r²SCAN+rVV10 run on TaNbCo (space group No. 69), (110) face, film 6.4 angstroms in thickness finished: near-Fermi-level density of states (DOS, window half-width ≈ 0.2 eV) = 1.054 states/eV per atom
GGA-PBEsol run on Hf4ZrC5 (space group No. 139), (110) face, film 6.9 angstroms in thickness finished: near-Fermi-level density of states (DOS, window half-width ≈ 0.2 eV) = 0.189 states/eV per atom
GGA-PBEsol run on Mg2CdZnTe4 (space group No. 8) finished: mean interatomic distance between cadmium and its 4 nearest neighbouring atoms = 2.800 Å, mean interatomic distance between magnesium and its 4 nearest neighbouring atoms = 2.779 Å
HSE06 run on RbPO3 (space group P21/c), (100) surface, 11.9 Å film finished: E_vac − E_VBM = 7.28 eV
r²SCAN run on Ga7HgP4As4 (space group No. 1), near configuration finished: energy of the pair relative to the two isolated defects = -0.224 eV
SevenNet-l3i5 (machine-learned potential) run on Cu2ZrF8 (space group I422) finished: frequency of the lowest Γ-point optical mode (negative values denote imaginary frequencies) = 49.74 1/cm
LDA run on ScIn2N3 (space group No. 156), point defect Sc_In (q = 0) (site 1 of 2), 24-atom supercell, referenced to the pure elements (remark: doubtful: it includes the strain energy of another functional's geometry) finished: E_form = -3.61 eV
r²SCAN run on Mg3La3PdAu2 (space group No. 189) finished: near-Fermi-level density of states (DOS, window half-width ≈ 0.2 eV) = 0.836 states/eV per atom
r²SCAN run on AgBC4P4 (space group No. 215) finished: average volume per atom = 27.3 Å³ per atom
MACE-MPA-0 (machine-learned potential) run on Ti4MoC4 (space group I4/m) finished: bulk modulus K = 252 GPa
r²SCAN run on Fe12Ga2SiGe (space group No. 139) (remark: doubtful: it includes the strain energy of another functional's geometry) finished: ΔEf = -0.07 eV atom⁻¹
GGA-PBEsol run on Ti4Co7Ge6 (space group No. 229), point defect Si_Ge, 1 in every 12 substituted finished: substitution energy E_sub = -0.66 eV